Simulation summary

[DFT (r2SCAN)] CaNiPH (#129): density = 3.84 g/cm3, E_compound − E_competing phases = 0 meV atom⁻¹, cohesive energy (E_coh) = 3.95 eV atom⁻¹, electronic density of states at the Fermi level N(EF) = 0.40 per eV per atom
[r2SCAN+rVV10] BiNbSe2 (P-6m2): density = 7.93 g/cm3, E_compound − E_competing phases = 4 meV atom⁻¹, cohesive energy (E_coh) = 4.43 eV atom⁻¹, electronic density of states at the Fermi level N(EF) = 0.25 per eV per atom
[r2SCAN+rVV10] BiCdO2I (Cmcm): density = 7.74 g/cm3, E_compound − E_competing phases = 29 meV atom⁻¹, cohesive energy (E_coh) = 3.37 eV atom⁻¹
[DFT (r2SCAN)] BaHgSi (P63/mmc): density = 6.90 g/cm3, E_compound − E_competing phases = 25 meV atom⁻¹, cohesive energy (E_coh) = 2.88 eV atom⁻¹, electronic density of states at the Fermi level N(EF) = 0.19 per eV per atom
[DFT (r2SCAN)] ZnAl (#194): density = 5.05 g/cm3, E_compound − E_competing phases = 29 meV atom⁻¹, cohesive energy (E_coh) = 2.50 eV atom⁻¹, electronic density of states at the Fermi level N(EF) = 0.26 per eV per atom
[r2SCAN+rVV10] Sb2O2(CO3) (#20): density = 5.84 g/cm3, E_compound − E_competing phases = 98 meV atom⁻¹, cohesive energy (E_coh) = 4.78 eV atom⁻¹
[r2SCAN+rVV10] PbSbO2I (#63): density = 7.49 g/cm3, E_compound − E_competing phases = -43 meV atom⁻¹, cohesive energy (E_coh) = 3.87 eV atom⁻¹
[DFT (r2SCAN)] TaSi (#198): density = 11.00 g/cm3, E_compound − E_competing phases = 118 meV atom⁻¹, cohesive energy (E_coh) = 6.77 eV atom⁻¹, electronic density of states at the Fermi level N(EF) = 0.30 per eV per atom
[DFT (r2SCAN)] Li3PdH4 (#187): density = 3.19 g/cm3, E_compound − E_competing phases = 83 meV atom⁻¹, cohesive energy (E_coh) = 2.62 eV atom⁻¹, electronic density of states at the Fermi level N(EF) = 0.05 per eV per atom
[DFT (r2SCAN)] PbSn3Te4 (Pm-3m): density = 6.75 g/cm3, E_compound − E_competing phases = 8 meV atom⁻¹, cohesive energy (E_coh) = 3.03 eV atom⁻¹
[DFT (r2SCAN)] LiMnSe2 (I41/amd): density = 4.81 g/cm3, E_compound − E_competing phases = 5 meV atom⁻¹, cohesive energy (E_coh) = 3.48 eV atom⁻¹, electronic density of states at the Fermi level N(EF) = 0.17 per eV per atom
[DFT (r2SCAN)] NaLiO (#194): density = 2.46 g/cm3, cohesive energy (E_coh) = 3.44 eV atom⁻¹
[r2SCAN+rVV10] GaF2 (Pmma): density = 4.23 g/cm3, cohesive energy (E_coh) = 4.06 eV atom⁻¹
[DFT (r2SCAN)] LiAgF4 (#55): density = 4.30 g/cm3, cohesive energy (E_coh) = 3.18 eV atom⁻¹
[DFT (PBEsol)] Na2H(OH) (#6): density = 1.81 g/cm3
[DFT (r2SCAN)] gamma-eucryptite (LiAlSiO4) (Pc): density = 2.60 g/cm3, E_compound − E_competing phases = 28 meV atom⁻¹, cohesive energy (E_coh) = 6.04 eV atom⁻¹ [lab value: LiAlSiO4 (eucryptite): density 2.67 g/cm³ (specific gravity)]
[DFT (r2SCAN)] weberite-type Sm3NbO7 (#20): density = 7.01 g/cm3, E_compound − E_competing phases = -11 meV atom⁻¹
[DFT (r2SCAN)] BaAu2H (Imm2): density = 9.97 g/cm3, E_compound − E_competing phases = -12 meV atom⁻¹, cohesive energy (E_coh) = 3.43 eV atom⁻¹, electronic density of states at the Fermi level N(EF) = 0.20 per eV per atom
[DFT (r2SCAN)] Ca2MgAl2 (#71): density = 1.97 g/cm3, E_compound − E_competing phases = 73 meV atom⁻¹, cohesive energy (E_coh) = 2.80 eV atom⁻¹, electronic density of states at the Fermi level N(EF) = 0.51 per eV per atom
[r2SCAN+rVV10] K3H (#164): density = 1.08 g/cm3, E_compound − E_competing phases = 58 meV atom⁻¹, cohesive energy (E_coh) = 1.37 eV atom⁻¹, electronic density of states at the Fermi level N(EF) = 0.39 per eV per atom
[r2SCAN+rVV10] CaGe2As2S2 (#164): density = 3.92 g/cm3, E_compound − E_competing phases = 67 meV atom⁻¹, cohesive energy (E_coh) = 4.00 eV atom⁻¹
[r2SCAN+rVV10] BaScHO2 (#123): density = 5.17 g/cm3, E_compound − E_competing phases = 47 meV atom⁻¹, cohesive energy (E_coh) = 5.65 eV atom⁻¹
[r2SCAN+rVV10] Tl2CdHfSe4 (#15): density = 8.01 g/cm3, E_compound − E_competing phases = 23 meV atom⁻¹, cohesive energy (E_coh) = 3.87 eV atom⁻¹
[DFT (r2SCAN)] K2SnO3 (#62): density = 3.88 g/cm3, E_compound − E_competing phases = -22 meV atom⁻¹, cohesive energy (E_coh) = 4.03 eV atom⁻¹ [lab value: density 3.83 g/cm³ (X-ray density, X-ray diffraction)]